DFT (LDA) gives a (100)-oriented surface of Ag₆Au₂Mn [C2/m] (d_slab = 11.7 Å) (remark: doubtful: it includes the strain energy of another functional's geometry) a surface energy of 1.35 J/m2.

hybrid DFT (HSE06) predicts that the (110) surface of SrNi4P2 [Cmmm] (14.9 Å film) (remark: doubtful: it includes the strain energy of another functional's geometry) has a surface energy of 1.29 J/m2.

DFT (LDA) predicts that a (010)-oriented surface of TaW₃ [Immm] (d_slab = 4.5 Å) (remark: doubtful: it includes the strain energy of another functional's geometry) has a surface energy of 3.58 J/m2.

hybrid DFT (HSE06) predicts that a (010)-oriented surface of La₂PtSi₂ [C2/m] (d_slab = 8.6 Å) (remark: doubtful: it includes the strain energy of another functional's geometry) has a surface energy of 1.35 J/m2.

HSE12s+SOC gives the (110) surface of TaWGe2Si2 [P4/mmm] (6.9 Å film) (remark: doubtful: it includes the strain energy of another functional's geometry) a surface energy of 2.24 J/m2.

DFT (r2SCAN) predicts that a (11-20)-oriented surface of Bi₂O₆Zn [P-31m] (d_slab = 10.9 Å) has a surface energy of 0.98 J/m2.

DFT-PBEsol predicts that a (10-10)-oriented surface of CuFe₃Sc₂ [P6₃/mmc] (d_slab = 4.2 Å) has a surface energy of 2.03 J/m2.

DFT-PBEsol predicts that a (001)-oriented surface of PtY₂ [Pnma] (d_slab = 17.4 Å) has a surface energy of 1.09 J/m2.

PET-OMat-S (machine-learned potential) predicts that a (100)-oriented surface of CN₂NbTi₂ [I4mm] (d_slab = 9.1 Å) has a surface energy of 2.63 J/m2.

DFT-PBEsol gives a (11-20)-oriented surface of Al₂In₂NP₃ [P3m1] (d_slab = 9.6 Å) a surface energy of 0.68 J/m2.

DFT-PBEsol predicts that a (001)-oriented surface of CoCr₂Te₄ [C2/m] (d_slab = 11.6 Å) has a surface energy of 1.01 J/m2.

DFT (r2SCAN) gives a (110)-oriented surface of CuFe₂Ni₃ [P4/mmm] (d_slab = 7.0 Å) a surface energy of 2.38 J/m2.

DFT (r2SCAN) gives a (110)-oriented surface of AlMg₃Sc₄ [P4/mmm] (d_slab = 9.9 Å) a surface energy of 1.25 J/m2.

HISS gives the (100) surface of TaAu5 [C2/m] (17.9 Å film) (remark: doubtful: it includes the strain energy of another functional's geometry) a surface energy of 0.99 J/m2.

DFT (LDA) gives a (001)-oriented surface of ordered K₀.₅Li₀.₅CuBr₂ [I222] (d_slab = 8.3 Å) (remark: doubtful: it includes the strain energy of another functional's geometry) a surface energy of 0.26 J/m2.

MACE-MPA-0 (machine-learned potential) predicts that the (010) surface of CuSn2As3 [Cc] (6.2 Å film) has a surface energy of 0.43 J/m2.